Simulation summary

According to DFT-LDA, TiWC (P31m) has a density of states within about 0.2 eV of the Fermi level of 0.507 states/eV per atom.
According to DFT (PBEsol), RuCoNiAl₃ (P4mm) (under biaxial strain of -1% in the (110) plane) (remark: without LO-TO splitting) has a top optical phonon of 407 cm⁻¹.
At the SevenNet-l3i5 (machine-learned potential) level, Ir₂AuZn₄ (Cmmm) (remark: without LO-TO splitting) shows a top optical phonon of 225 cm⁻¹.
At the r2SCAN meta-GGA level, Sr₆Sb₂AsBr₃ (C2/m) shows a mean distance from Sb to its 6 nearest neighbours of 3.232 Å and a mean distance from As to its 6 nearest neighbours of 3.085 Å.
At the r2SCAN meta-GGA level, Ca₂As (I4/mmm) shows a volume of 27.3 Å³ per atom.
At the MS-B86bl level, LaRu2SiAs (I4mm) shows a density of states within about 0.2 eV of the Fermi level of 0.427 states/eV per atom.
At the rVV10 level, CsTlZrBr6 (R3) (remark: doubtful: the cell and its end members may not have kept one structure) shows an energy of mixing from Tl2ZrBr6 and Cs2ZrBr6 in the R-3 structure of 7.211 meV/atom.
At the DFT (PBEsol) level, ScZr2N3 (P-3m1) (on the lattice of YZr2N3) shows a mean distance to the nearest neighbour of 2.319 Å and a mean distance from the Sc site to its 6 nearest neighbours of 2.320 Å.